Calculated properties

Q: What does r2SCAN+rVV10+SOC give for HfZrRuRh (space group F-43m, cubic)?
A: The N(E) within ~0.2 eV of EF is 0.746 states/eV per atom.

Q: What does DFT (r2SCAN) give for Cr₂Ir₃B₅ (space group Imm2, orthorhombic)?
A: The N(E) within ~0.4 eV of EF is 0.480 states/eV per atom.

Task: estimate the DFT (r2SCAN) result for Mg₃Pt₂PdGa₃ (space group P-62m, hexagonal).
Answer: formation energy from the elements -0.7 eV/atom

Task: estimate the MACE-MPA-0 (machine-learned potential) result for LuTaO₄ (110) (space group C2/m, monoclinic) (11.3 Å thick).
Answer: E_surf 0.7 J m⁻²

Q: What does DFT-PBEsol give for Gd₂Si₂O₇ (space group C2/m, monoclinic)?
A: The maximum site-projected spin moment is 6.860 μB.

Task: estimate the DFT-PBEsol result for MgCd₃Ta₄Cu₁₆ (space group P-43m, cubic).
Answer: N(E) within ~0.4 eV of EF 0.682 states/eV per atom and formation energy referenced to the F-43m phases of MgTaCu₄ and CdTaCu₄ -2.905 meV/atom

Task: estimate the DFT (r2SCAN) result for a (110) film of VNi (about 9 Å thick ({100} on the underlying cubic axes), with Pd for the outermost Ni).
Answer: N(E) within ~0.2 eV of EF 1.310 states/eV per atom

Q: What does BLYP give for Cr substituting for Cd in rock-salt CdS (space group Fm-3m) (1 in 27) (remark: doubtful: it includes the strain energy of another functional's geometry)?
A: The energy of substitution is -0.5 eV.

Task: estimate the DFT (r2SCAN) result for a neutral As_Cl center in Ca₃AsClBr₂ (space group P4/mmm, tetragonal) (relative to the pure elements, supercell of 28 atoms).
Answer: defect formation energy 4.8 eV

Q: What does AM05 give for Cu3Ag3Sn2Sb2 (space group Pm) (remark: doubtful: it includes the strain energy of another functional's geometry)?
A: The formation energy from the elements is 0.1 eV/atom.

Task: estimate the DFT-PBEsol result for Co substituting for Mn in ZrTi3Mn2 (space group P4/mmm) (12.5% Co).
Answer: N(E) within ~0.4 eV of EF 1.086 states/eV per atom

Task: estimate the DFT (r2SCAN) result for Ca₃Hg₂As₂P₂ (space group Cm, monoclinic).
Answer: mass density 5.839 g cm⁻³, average nearest-neighbor distance 2.695 Å, unit-cell parameter a 15.62 Å, b-axis lattice constant 4.327 Å, lattice constant c 6.701 Å and β (conventional cell) 112.9 degrees

Q: What does DFT (r2SCAN) give for Na₂LiTlCl₆ (space group R3, rhombohedral)?
A: The unit-cell parameter a is 6.666 Å and the lattice constant c is 20.02 Å.

Q: What does r2SCAN+D3(BJ) give for HfH₂S₂ (space group C2/m, monoclinic)?
A: The unit-cell parameter a is 6.271 Å, the b-axis lattice constant is 3.626 Å, the lattice constant c is 8.324 Å, the mass density is 4.293 g cm⁻³, the average nearest-neighbor distance is 1.819 Å and the average bond length from Hf to its 6 closest atoms is 2.535 Å.

Task: estimate the SCAN+rVV10 result for a sheet of BiTe2Br4 (space group P-1) (2 layers).
Answer: E_vac − E_CBM 5.6 eV

Task: estimate the DFT-PBEsol result for a (110) surface slab of LaPtAs (approximately 7 Å thick, indexed in the ordered unit cell, with Y on the outermost La sites).
Answer: average nearest-neighbor distance 2.613 Å, z_max − z_min of the atomic positions 6.282 Å and nearest-neighbour distance from a substitution site to the rest of the slab 2.841 Å

Task: estimate the hybrid DFT (HSE06) result for ordered InP₀.₇₅As₀.₂₅ (11-20) (space group P3m1, trigonal) (6.3 Å thick).
Answer: E_surf 0.6 J m⁻²

Q: What does PET-MAD-S 1.6 (machine-learned potential) give for AgF₂ (101) (space group I4/mcm, tetragonal) (6.1 Å thick)?
A: The E_surf is 0.3 J m⁻².

Q: What does DFT (r2SCAN) give for Co₃Cu (110) (space group P4/mmm, tetragonal) (3.5 Å thick) (remark: doubtful: it includes the strain energy of another functional's geometry)?
A: The E_surf is 2.2 J m⁻².

Q: What does HSE12 give for LaCoPdP₂ (110) (space group P4/nmm, tetragonal) (4.1 Å thick) (remark: doubtful)?
A: The calculated band gap is 0.3 eV.

Task: estimate the v2-sregTM result for Cu₂PdCo₄Ni (space group P4/mmm, tetragonal).
Answer: net magnetic moment μ 1.0 Bohr magnetons per atom

Task: estimate the DFT (r2SCAN) result for MoNi₈ (100) (space group I4/mmm, tetragonal) (3.7 Å thick).
Answer: work function Φ 4.5 eV

Q: What does hybrid DFT (HSE06) give for YTaO₄ (100) (space group Pmn2₁, orthorhombic) (5.3 Å thick)?
A: The VBM depth below vacuum is 7.2 eV.

Q: What does r2SCAN+SOC give for Ag₅Cu₄ (space group I4/mmm, tetragonal)?
A: The N(E) within ~0.2 eV of EF is 0.295 states/eV per atom.